First-principles data

Compound & Symmetry & Case & Method & Result & lab value \\
\hline
Cs$_{2}$Ba$_{2}$AsSb & P4mm, no. 99 & under 1 GPa & r²SCAN & lowest optical phonon at the zone centre (negative if imaginary) 25.26 cm⁻¹; mean electronic relative permittivity 6.055; long-wavelength refractive index (mean over directions) 2.461 & - \\
CdSe & R3m & - & Stillinger-Weber (force field) & lowest optical phonon at the zone centre (negative if imaginary) 34.72 cm⁻¹ & - \\
RuPtAl$_{2}$ & P4/mmm, no. 123 & - & MACE-MPA-0 (machine-learned potential) & lowest optical phonon at the zone centre (negative if imaginary) 123.5 cm⁻¹ & - \\
Gd2S3-type Y$_{2}$O$_{3}$ & - & - & r²SCAN & lowest optical phonon at the zone centre (negative if imaginary) 72.33 cm⁻¹; mean electronic relative permittivity 4.393; long-wavelength refractive index (mean over directions) 2.096 & Y2O3 (Ia-3): electronic permittivity 3.72 (square of refractive index), refractive index 1.9 (at 1000 nm) \\
Al$_{5}$P$_{4}$Sb & Cm, no. 8 & with the lattice vectors of Ga$_{5}$P$_{4}$Sb & MACE-MPA-0 (machine-learned potential) & lowest optical phonon at the zone centre (negative if imaginary) 80.17 cm⁻¹ & - \\
Ca$_{2}$HfTiSb$_{4}$ & P2/m, no. 10 & - & MACE-MPA-0 (machine-learned potential) & lowest optical phonon at the zone centre (negative if imaginary) 51.07 cm⁻¹ & - \\
RbLiMgO$_{2}$ & C2/m, no. 12 & - & PBEsol & lowest optical phonon at the zone centre (negative if imaginary) 42.44 cm⁻¹ & - \\
CaSbN & P2$_{1}$/m, no. 11 & - & HSE06 & lowest optical phonon at the zone centre (negative if imaginary) 84.20 cm⁻¹ & - \\
MgZnSn & P6$_{3}$mc, no. 186 & - & PET-MAD-S 1.6 (machine-learned potential) & lowest optical phonon at the zone centre (negative if imaginary) 61.17 cm⁻¹ & - \\
CdHg$_{5}$Se$_{3}$Te$_{3}$ & P3m1, no. 156 & - & Stillinger-Weber (force field) & lowest optical phonon at the zone centre (negative if imaginary) 20.22 cm⁻¹ & - \\
K$_{2}$SnGeTe$_{4}$ & Fmm2, no. 42 & - & MACE-MPA-0 (machine-learned potential) & lowest optical phonon at the zone centre (negative if imaginary) 24.08 cm⁻¹ & - \\
Si$_{2}$Ge$_{3}$C & Imm2, no. 44 & under 5 GPa & GFN1-xTB (tight binding) & lowest optical phonon at the zone centre (negative if imaginary) 56.71 cm⁻¹ & - \\
Cu2InGaSe2S2 & Fmm2 & -2.25% uniaxial strain along [010], other dimensions held & PBEsol & lowest optical phonon at the zone centre (negative if imaginary) 54.48 cm⁻¹ & - \\
Zn$_{4}$AsPN$_{6}$ & Cm, no. 8 & biaxially strained by +2% in the (010) plane & r²SCAN & lowest optical phonon at the zone centre (negative if imaginary) 123.6 cm⁻¹; mean electronic relative permittivity 5.473; long-wavelength refractive index (mean over directions) 2.339 & - \\
PdAlTe$_{4}$ & C2/m, no. 12 & (001)-plane biaxial strain: -2.4%, cell clamped out of plane & r²SCAN & lowest optical phonon at the zone centre (negative if imaginary) 66.88 cm⁻¹ & - \\
NiAl2 & Fm-3m & - & vdW-DF & lowest optical phonon at the zone centre (negative if imaginary) 250.1 cm⁻¹ & - \\